Calculations on one impact of a neutral 25 eV Xe atom on ML WSe2 (incident along the normal, on a line that passes 0.51 Å from Se at the top and 1.48 Å from W 1.7 Å below the top, slab at 0 K, depths below the host's highest atom, negative above it) with r2SCAN molecular dynamics (remark: one trajectory, not a mean) yield a kinetic energy of the projectile (at 1.3 fs) of 25.02 eV, a kinetic energy of the projectile (at 11.6 fs) of 24.97 eV, a kinetic energy of the projectile (at 22.3 fs) of 24.44 eV, a kinetic energy of the projectile (at 33.4 fs) of 21.45 eV, a kinetic energy of the projectile (at 46.1 fs) of 11.25 eV and a kinetic energy of the projectile (at 49.3 fs) of 8.41 eV.

With r2SCAN+rVV10, we obtain for the reaction AsH3(g) → AsH2* + H* (dissociative adsorption; AsH2 goes to the Al atom and H to the Sb atom) at two bonded surface atoms (bare Al and bare Sb) on clean AlSb(110) (1.61 nm² cell) a length of the new As-Al bond in the product of 2.45 Å and a length of the new H-Sb bond in the product of 1.79 Å.

Calculations on the band of the C-C stretch of CH bonded to two C and Ru (mixed with the bend of CH bonded to two C and Ru; the 3rd highest in wavenumber of 3 such; 2 modes per cell) at the reacting site after the step Si-H* + Ru(EtCp)(dmpd) → Si-Ru(EtCp)* + Hdmpd (dmpd = 2,4-dimethylpentadienyl) on Si(100)-(2×1) with the dangling bond of each dimer atom saturated by H (1.2 nm² cell) with r2SCAN+rVV10 (remark: not checked against measurements; the product may have lower forms) yield an infrared intensity (per cell, field normal to the surface) of 1.6 km/mol.

With HSE06 hybrid DFT, we obtain for an O vacancy with added 2 H near the interface of amorphous La2O3 on amorphous SiO2 (6.0 Å into the amorphous SiO2 from interface 1) (remark: one site in one model; a metastable level; the passivant doesn't stay bonded at the defect; the defect moves or rebonds away from this site; its rebonding leaves an atom further out short of a bond; an unsure charge correction; this method missed its lab check) a transition level above valence band of amorphous La2O3 (+3/+2) of 0.78 eV.

With RPBE//rev-vdW-DF2, we obtain for Al(MeCp) adsorbed on Al-terminated D023-ZrAl3(110) (remark: the same calculation in rev-vdW-DF2 missed its lab check on binding energies) a harmonic free energy of adsorption at 10 Pa (200 °C) of 0.15 eV, a harmonic free energy of adsorption at 10 Pa (300 °C) of 0.41 eV and a harmonic free energy of adsorption at 10 Pa (400 °C) of 0.67 eV.

With B3LYP-D4/C-PCM, we obtain for the second intermediate in the cleavage of the Si–Ge bond of the SiGe cluster model Si(GeH3)(OH)2-GeH3 by OH⁻ in aqueous solution (4 further explicit waters, etchant at 1 mol/L, associative path; at this point: with the bond broken and a new group on the center) a Si-Ge distance (bond to the leaving group) of 4.217 Å.

With DD-PBE0, we obtain for O_i in low-density a-InGaZnO4 (ρ = 5.53 g/cm³) (mean over sites) (remark: a learned potential made the glass; not checked against measurements; it may sooner change its charge at some sites; a lower hop is often missed) a lowest single-hop barrier (charge -2, the spare oxide ion moves on) of 1.01 eV.

With HSE06 ΔSCF on r2SCAN geometries, we obtain for an In atom (with a share of the trapped electrons; neighbours O at 2.17, 2.31, 2.37 and 2.47 Å; nearest metal Zn at 3.21 Å; 1.79 Å from the defect) at an O vacancy with one H 2.6 Å away (charge -1; as H on metal; the missing O was bonded to 3 In and 1 Zn; the metals nearest to the vacant site are In at 1.8 Å, Zn at 2.3 Å, In at 2.3 Å, In at 2.6 Å and Zn at 2.8 Å) in amorphous In-Ga-Zn-O (In:Ga:Zn = 2:1:3) (remark: not checked against measurements; a learned potential made the glass; it may ionize in a larger cell; metals trap two of the electrons, and in HSE06 such forms are almost never as stable as charge +1; without the cell's charged background, about 0.2 eV higher per unit of positive charge) a core-level In 3d binding-energy shift (relative to its element's mean in the defect-free film) of -0.75 eV.

With LAK with a full core hole on r2SCAN geometries, we obtain for an O atom (neighbours Ga at 1.84 Å (which has 4 O), In at 2.10 Å (6 O), In at 2.17 Å (5 O)) in amorphous In-Ga oxide (In:Ga = 1:5) (defect-free, quenched sample 5, 1 eV broadening, energy scale calibrated to ZnO's measured peak) (remark: such values missed their lab check; a learned potential made the glass) an onset of the O K-edge absorption (where the cross-section reaches 0.25 Mb) of 531.77 eV, a centroid of the O K-edge absorption (over 528 to 548 eV) of 538.47 eV, a peak energy of the O K-edge absorption (1st of 4 peaks) of 533.1 eV, a peak energy of the O K-edge absorption (2nd of 4 peaks) of 535.3 eV, a peak energy of the O K-edge absorption (3rd of 4 peaks) of 537.9 eV and a peak energy of the O K-edge absorption (4th of 4 peaks) of 544.0 eV.

Calculations on the reaction O-H* + O-AlMe(OiPr)* → (O)2Al(OiPr)* + CH4 (later ligand exchange; following O-H* + AlMe2(OiPr) → O-AlMe(OiPr)* + CH4; the grafted Al is bonded to one O and one OH of the surface) on low-cristobalite SiO2(101) carrying 4.9 single (Q³) SiOH groups per 100 Å² (1.63 nm² cell) with transition-state theory on HSE06-D3(BJ)//r2SCAN+rVV10 with a CCSD(T) cluster correction (remark: r2SCAN+rVV10 missed its lab check on barriers) yield a log10 of the rate constant of crossing the barrier in s⁻¹ (100 °C) of 0.9, a log10 of the rate constant of crossing the barrier in s⁻¹ (200 °C) of 3.4, a log10 of the rate constant of crossing the barrier in s⁻¹ (300 °C) of 5.0 and a log10 of the rate constant of crossing the barrier in s⁻¹ (400 °C) of 6.1.

With r2SCAN molecular dynamics, we obtain for the recoil ejection of WH from the surface of initially clean W(110) with 28.3 H atoms added per nm² (kick along the outward normal to the group WH as a whole, which has 10 W-W and 4 W-H bonds to the surface and whose W lies 1.73 Å below the highest atom, 0.85 nm² cell at 0 K, one trajectory after a recoil of 11.28 eV, the departing fragment being the kicked atoms with any ligands that hung on them, less any that have broken away) a kinetic energy of the departing fragment along the normal (at 16.19 fs) of 9.94 eV, a kinetic energy of the departing fragment along the normal (at 31.8 fs) of 8.15 eV, a kinetic energy of the departing fragment along the normal (at 50.73 fs) of 6.06 eV, a kinetic energy of the departing fragment along the normal (at 71.3 fs) of 4.40 eV, a kinetic energy of the departing fragment along the normal (at 96.99 fs) of 2.88 eV and a kinetic energy of the departing fragment along the normal (at 130.39 fs) of 1.50 eV.

With LAK on r2SCAN geometries, we obtain for a Zn atom (bonded to 4 O; 2.77 Å from the defect) at an O vacancy with one H 2.6 Å away (charge -1; as H on metal; the missing O was bonded to 2 In and 2 Zn; the metals nearest to the vacant site are In at 1.6 Å, In at 1.9 Å, Zn at 2.6 Å, Zn at 2.7 Å and Zn at 2.9 Å) in amorphous In-Ga-Zn-O (In:Ga:Zn = 5:1:6) (remark: such values missed their lab check; a learned potential made the glass; it may ionize in a larger cell; metals trap two of the electrons, and in HSE06 such forms are almost never as stable as charge +1; the sign means little, as η is near 1) a quadrupole coupling C_Q of ⁶⁷Zn of 26.6 MHz.